Simulation summary

rhombohedral Ba₃BO₃P [R3m]; r2SCAN+rVV10; magnetic moment per atom: 0.00 μ_B/atom
monoclinic TiThSr₂O₆ [P2₁/c]; r2SCAN; magnetic moment per atom: 0.00 μ_B/atom
SrBe(OH)4 [C2]; r2SCAN+rVV10; magnetic moment per atom: 0.00 μ_B/atom
KAgF2 [I41/amd]; r2SCAN; magnetic moment per atom: 0.00 μ_B/atom
kesterite ZnCu₂GeSe₄; HSEsol; magnetic moment per atom: 0.00 μ_B/atom
orthorhombic FeMnCsP₂ [Cmme]; r2SCAN+rVV10; magnetic moment per atom: 0.00 μ_B/atom
monoclinic GaSO₄F [C2/c]; r2SCAN+rVV10; magnetic moment per atom: 0.00 μ_B/atom
Ta4VO4 [Cmmm]; PBE; magnetic moment per atom: 0.07 μ_B/atom
SbCl3 [Pnma]; r2SCAN+D4; magnetic moment per atom: 0.00 μ_B/atom
trigonal Ni₃CsF₁₂ [P3̄]; r2SCAN+U (remark: the magnetic order is undecided); magnetic moment per atom: 0.19 μ_B/atom
tetragonal Bi₃La₃SrTe [P4/mmm]; r2SCAN; magnetic moment per atom: 0.00 μ_B/atom
cubic FeMnVGe [F4̄3m]; r2SCAN; magnetic moment per atom: 1.01 μ_B/atom